Formula & System & Theory & Remark & Result \\
\hline
dissociation of adsorbed SiCl$_2$CH$_3$ into adsorbed CH$_3$ and SiCl$_2$ on Si/Ti-terminated C54-TiSi$_2$(131) (axis setting a < b < c) & - & harmonic transition-state theory on RPBE//rev-vdW-DF2 & - & log10 of the forward rate constant in s⁻¹ at 200 °C -5.3; log10 of the forward rate constant in s⁻¹ at 300 °C -2.2; log10 of the forward rate constant in s⁻¹ at 400 °C 0.0; lg(k$_{rev}$/s⁻¹) at 300 °C, site-normalised, unit coverages -1.5 \\
cassiterite (SnO$_2$) & substitutional Cr on the Sn site, charge -1, spin 3/2, about D2h symmetry, nucleus: Sn with 6 O at 2.03 to 2.09 Å, 3.68 Å from the atom with the most spin, mean of 4 alike & DD-PBE0 on HSE06 geometries & - & spin density integrated over the atom's Voronoi cell 0.002 electrons \\
combined attack of HF and H$_3$O⁺ on a SiF$_3$-N(CH$_3$)SiH$_3$ cluster representing SiCN with Si–N bond rupture in aqueous medium & extra explicit H2O: 3, etchant: 1 mol/L, preassociated, mechanism: associative & LC-ωPBE-D3(BJ)/SMD//B3LYP-D4 & this method missed its lab check; rough, as its top isn't a saddle; ωB97M-V's Si-N barriers are far below those from measured etch rates & ΔG‡ at 25 °C (maximum rise in G from the reactants or any prior on- or off-path minimum) 57.4 kJ/mol; per-bond log10 TST rate (rate in s⁻¹) for 1 M preassociated etchant at T = 25 °C 2.7 \\
reaction Si3H8* → SiH3SiH2* + SiH3* on Ni-terminated δ-Ni2Si(100) (axes b < a < c) precovered with 5.7 Cl per nm² & lateral cell area: 1.05 nm² & r2SCAN+rVV10//rev-vdW-DF2 & the same calculation in rev-vdW-DF2 missed its lab check on clean surfaces' barriers; only an estimate, as no saddle converged & transition-state level on the energy profile, with the gas-phase reactant as zero -1.18 eV \\
β-Ga$_2$O$_3$ & complex of substitutional S on the O site and substitutional S on the O site, charge +1, spin 1/2, on the O site with 3 Ga at a mean 1.91 Å and the O site with 3 Ga at a mean 1.91 Å, about Ci symmetry, nucleus: Ga with 3 O at 1.81 to 1.83 Å and 1 S at 2.22 Å, 2.22 Å from the atom with the most spin, mean of 2 alike & HSE06 & this charge is never the stable one; the isotropic part lacks core polarization & ⁶⁹Ga A-tensor eigenvalue of least magnitude -24.7 MHz; intermediate-magnitude principal value of the ⁶⁹Ga hyperfine tensor -27.0 MHz; largest-magnitude principal value of the ⁶⁹Ga hyperfine tensor -29.9 MHz \\
aqueous cleavage of the Si-O bond of Si(CH$_2$CH$_2$CF$_3$)(OH)$_2$-OSiH$_3$ (a cluster model of a low-k film or a silane's monolayer) by HF$_2$⁻ & microsolvated by 3 extra waters, 1 mol/L etchant, associative route & ωB97M-V/SMD//B3LYP-D4 & this method missed its lab check & G$_{rel}$ of the reactant complex (RC) at 25 °C, with the infinitely separated reactants set to zero 23.1 kJ/mol; relative Gibbs energy of TS1 (Si-F formation, 25 °C, separated reactants taken as zero) 52.2 kJ/mol; ΔG(INT) vs. separated reactants (adduct, 25 °C) 45.3 kJ/mol; ΔG‡ of the second TS (Si–O scission with H transfer, 25 °C) measured from the separated reactants 48.5 kJ/mol; ΔG(separated reactants → product complex) at 25 °C 14.4 kJ/mol \\
reaction Zr(CH3CH(CH2)CH3)F3* → Zr(CH3C(CH2)CH3)F3* + H* on Al-terminated D023-ZrAl3(110) & - & RPBE//rev-vdW-DF2 & the barrier may be too low, as DFT didn't follow the whole path & E$_a$ from the adsorbed reactant 0.41 eV \\
second transition state for cleavage of the Si-N bond in the silicon nitride cluster model Si(OH)$_2$F-NHSiH$_3$ by aqueous H$_2$PO$_4$⁻ & 3 further explicit waters, etchant at 1 mol/L, associative path; at this point: H transfer & B3LYP-D4/C-PCM & - & Si(central)–N(leaving) bond length 1.804 Å; modulus of the imaginary frequency ω$_i$ 813 cm-1 \\
bilayer of a-HfO$_2$ on top of a-InGaZnO$_4$ & O atom (bonded to 1 Ga at 1.83 Å and 2 Zn at 1.91 to 1.97 Å; 4.8 Å from the defect's centre; 1.4 Å into the amorphous InGaZnO4 from the interface) at an O vacancy (charge 0; 2.4 Å into the amorphous InGaZnO4 from the interface) in a stack & r2SCAN ΔSCF on HSE06 geometries & atoms' shifts narrowly missed their lab check; one small model of the interface; includes a wider rearrangement of the stack; atoms move off their sites; not converged with the cell's size & O 1s BE shift vs. the same atom without the defect -0.16 eV \\
In at the coincidence interface of Ir(111) with Ti-terminated TiN(111) & one solute atom per 1.02 nm², matched at 16:13 surface cells, rotated by 13.9°, TiN strained by 0.8% and 0.8% & PBEsol & the same calculation in r2SCAN missed its lab check; an idealized interface, with no sites tried inside the TiN; the conductor would break within itself first & free-surface minus interface segregation energy per solute atom (Rice-Wang, negative = embrittling), with the solute on the TiN fracture surface -0.79 eV \\
clean Pd(111) & N atom (in C6H18N3Si; bonded to 2 C and Si) of reacted SiH(NMe2)3 (split into C6H18N3Si (on Pd) and H (on Pd)), 0.95 nm⁻² coverage & RPBE ΔSCF on r2SCAN+rVV10 geometries & its lab check passed, but had no case like this; other products may be lower & N 1s core-level binding energy relative to E$_F$ (calibrated against one experimental peak) 398.27 eV \\
hexagonal GaN & complex of substitutional As on the N site and substitutional Mn on the Ga site, charge +2, spin 1, about C3v symmetry, nucleus: Ga with 4 N at 1.93 to 1.95 Å, 5.82 Å from the atom with the most spin, mean of 6 alike & HSE06 & the isotropic part lacks core polarization & ⁶⁹Ga isotropic hyperfine coupling 2.14 MHz; Ga-69 dipolar hyperfine constant A$_{dip}$ (A∥ = A$_{iso}$ + 2A_dip) 0.08 MHz \\